Calculated properties

[harmonic transition-state theory on r2SCAN+rVV10//rev-vdW-DF2] elementary step Ru(CH2CHCHCH2)(CO)3* → Ru(CH2CHCHCH2)(CO)2* + CO* on Ru(0001) at an H precoverage of 10.1 nm⁻², cell cross-section 1.59 nm^2 (remark: the same calculation in rev-vdW-DF2 missed its lab check on clean surfaces' barriers; the search may have missed a lower arrangement of the layer; may be too fast, as any rise to the separated fragments isn't counted): log10 of the reaction probability per collision from the gas (300 °C, if the layer doesn't block it) = 0.0
[harmonic transition-state theory on RPBE//rev-vdW-DF2] surface reaction *HCl → *Cl + *H on the Rh(211) surface already carrying 5.6 chlorine atoms per nm², cell cross-section 1.07 nm^2 (remark: any barrier to entering the layer is left out): log10 of the reaction probability per collision from the gas (300 °C, if the layer doesn't block it) = -4.9
[harmonic transition-state theory on rev-vdW-DF2] the reaction Si2Cl6* → SiCl2SiCl3* + Cl* on Si-terminated NbSi2(10-12) precovered with 3.3 N(CH3)2 per nm², 1.53 nm² cell (remark: this method missed its lab check on clean surfaces' barriers; the layer rearranges into a higher form than its reference, and a lower one may exist; the search may have missed a lower arrangement of the layer; getting through the layer probably has a higher barrier; may be too fast, as any rise to the separated fragments isn't counted): log10 of the reaction probability per collision from the gas (300 °C, if the layer doesn't block it) = -0.6
[harmonic transition-state theory on optB88-vdW//rev-vdW-DF2] dissociation of adsorbed HCOOH into adsorbed HCOO and H on C6H6-precovered Mo(321) (1.2 C6H6 per nm²), cell cross-section 1.67 nm^2 (remark: the same calculation in rev-vdW-DF2 missed its lab check on clean surfaces' barriers; any barrier to entering the layer is left out): log10 of the reaction probability per collision from the gas (300 °C, if the layer doesn't block it) = 0.0
[harmonic transition-state theory on optB88-vdW//rev-vdW-DF2] Co(CO)4* → Co(CO)3* + CO* on the Co/Si-terminated CoSi(100) surface with 20.5 preadsorbed Co atoms/nm², cell cross-section 1.17 nm^2 (remark: the same calculation in rev-vdW-DF2 missed its lab check on clean surfaces' barriers; may be too fast, as any rise to the separated fragments isn't counted): log10 of the reaction probability per collision from the gas (300 °C) = 0.0
[harmonic transition-state theory on r2SCAN+rVV10//rev-vdW-DF2] reaction Ti(N(CH3)2)3(Cp)* → Ti(N(CH3)2)3* + (Cp)* on Si-terminated C54-TiSi2(111) precovered with 8.8 Cl per nm², cell cross-section 1.82 nm^2 (remark: the same calculation in rev-vdW-DF2 missed its lab check on clean surfaces' barriers; the surface itself rearranges; counts from the reactant's rearranged layer; may include a further rebuilding of the surface; a lower path may have been missed; may be too fast, as any rise to the separated fragments isn't counted): log10 of the reaction probability per collision from the gas (300 °C, if the layer doesn't block it) = -13.7
[harmonic transition-state theory on rev-vdW-DF2] surface reaction MoCl4* → MoCl3* + Cl* over Si-terminated Mo3Si(110) with a preadsorbed Cl density of 7.4 per nm², cell cross-section 1.35 nm^2 (remark: this method missed its lab check on clean surfaces' barriers; the layer rearranges into a higher form than its reference, and a lower one may exist; any barrier to entering the layer is left out; may be too fast, as any rise to the separated fragments isn't counted): log10 of the reaction probability per collision from the gas (300 °C, if the layer doesn't block it) = -4.0
[harmonic transition-state theory on optB88-vdW//rev-vdW-DF2] WCl6* → WCl5* + Cl* on H-precovered, Si-terminated tetragonal WSi2(112) (7.2 H/nm²), cell cross-section 1.24 nm^2 (remark: the same calculation in rev-vdW-DF2 missed its lab check on clean surfaces' barriers; the layer rearranges into a higher form than its reference, and a lower one may exist; any barrier to entering the layer is left out; no saddle, and the path may rise further; may be too fast, as any rise to the separated fragments isn't counted): log10 of the reaction probability per collision from the gas (300 °C, if the layer doesn't block it) = 0.0